crystal & case & method & remark & result \\
\hline
Si(111) with one H bonded to every outermost Si atom & etch step (*Si)SiCl3 + Cl(g) → *Si• + SiCl4(g) (Cl• breaking the last Si-Si back bond; once the site has reacted with 2 HCl), 1.15 nm² supercell & r2SCAN+rVV10 & its electronic state is in doubt & zero-point correction to the activation barrier (from the adsorbed state) 0.00 eV \\
α-cristobalite SiO2(101) with 4.9 single silanols per nm² & reaction O-GaMe2* + H2O + H2O → O-GaMe(OH)* + CH4 + H2O (co-reactant's ligand exchange; following O-H* + GaMe3 → O-GaMe2* + CH4; the grafted Ga is bonded to one O and one OH of the surface), 1.63 nm² cell & r2SCAN+rVV10 & - & zero-point correction to the activation barrier (from the adsorbed state) -0.15 eV; zero-point correction to the transition-state energy (relative to the separated reactants) 0.09 eV; zero-point correction to the co-adsorption energy of both molecules before reaction 0.24 eV; zero-point correction to the reaction energy (from the separated reactants to the separated products) 0.03 eV \\